Simulation summary

wurtzite gallium phosphide (P63mc, #186), V(Ga)×, 36-atom cell
functional: GGA-PBE
net spin moment of the cell: 0.965 μB
largest spin moment on one atom: 0.133 μB

ordered ZnSe0.5Te0.5 (R3m, #160), Sb(Zn) (next to 1 Se and 3 Te), 1 in 14
functional: DFT-LDA
remark: doubtful: the moment doesn't fit the electron count, so bands are partly filled on this k-mesh
net spin moment of the cell: 0.779 μB
largest spin moment on one atom: 0.145 μB

GeBiSbTe4, As substituting for Te (next to 3 Bi and 3 Sb) in a sheet, 25% As
functional: GGA-PBEsol
remark: doubtful
net spin moment of the cell: 0.000 μB
largest spin moment on one atom: 0.000 μB

orthorhombic tridymite (silica) (C2221, #20), As(O) (site 2 of 3), 4.17% As
functional: GGA-PBEsol
net spin moment of the cell: 1.004 μB
largest spin moment on one atom: 0.389 μB

CdI2-type magnesium bromide, Te(Br), under -0.5% of biaxial strain in the (0001) plane, 1 in 18
functional: r²SCAN+D3(BJ)
net spin moment of the cell: 1 μB
largest spin moment on one atom: 0.415 μB

ordered W0.75Mo0.25S2 (Pmm2, #25), Sb(S) (site 1 of 4), 1 in 16
functional: PBE+D3(BJ)
remark: doubtful: the moment doesn't fit the electron count, so bands are partly filled on this k-mesh
net spin moment of the cell: 0.871 μB
largest spin moment on one atom: 0.103 μB

ordered K2.5Na0.5SbO4 (P2, #3), N(O) (site 2 of 4), 12.5% N
functional: PW91
net spin moment of the cell: 1 μB
largest spin moment on one atom: 0.898 μB

disilicon dinitride oxide (Cmc21, #36), V(N)×, 30-atom cell
functional: AM05
net spin moment of the cell: 1 μB
largest spin moment on one atom: 0.336 μB

CdMnTe2 (Cmmm), I substituting for Te (next to 4 Cd and 2 Mn), 1 in 16
functional: DFT-LDA
remark: doubtful
net spin moment of the cell: 0.002 μB
largest spin moment on one atom: 4.589 μB

tetragonal magnesium orthotitanate, N(O) (next to 3 Mg and 1 Ti), 1 in 16
functional: PBE+U
net spin moment of the cell: 1 μB
largest spin moment on one atom: 0.664 μB

double perovskite Ba2NaOsO6, H(i)×, 30-atom cell
functional: r²SCAN
net spin moment of the cell: 4 μB
largest spin moment on one atom: 0.617 μB

ordered Mg0.75Zn0.25O (P4/mmm, #123), P(O) (site 3 of 3), under +1.6% of biaxial strain in the (001) plane, 1 in 16
functional: GGA-PBE
remark: doubtful: the moment doesn't fit the electron count, so bands are partly filled on this k-mesh
net spin moment of the cell: 0.761 μB
largest spin moment on one atom: 0.140 μB

ordered Hf0.75Zr0.25S2 (P-3m1, #164), Ta(Hf) (site 1 of 2), 1 in 9
functional: DFT-LDA
remark: doubtful: the moment doesn't fit the electron count, so bands are partly filled on this k-mesh
net spin moment of the cell: 0.618 μB
largest spin moment on one atom: 0.202 μB

indium gallium aluminum phosphide In3GaAl2P6 (P-4m2, #115), V(P)× (site 3 of 3), 24-atom cell
functional: GGA-PBE
remark: doubtful
net spin moment of the cell: 0.113 μB
largest spin moment on one atom: 0.007 μB

cesium potassium chloride CsK5Cl6 (C2/m, #12), Te(Cl) (next to 6 K), 16.7% Te
functional: mBJ
remark: doubtful
net spin moment of the cell: 1 μB
largest spin moment on one atom: 0.558 μB